compound, symmetry, method, result
Y3Ag, "P4/mmm, tetragonal", LDA, density of states within about 0.4 eV of the Fermi energy 1.427 states/eV per atom
Sr2PdPtAs2, Pc, MACE-MPA-0 (machine-learned potential), atomic volume 23.9 Å3/atom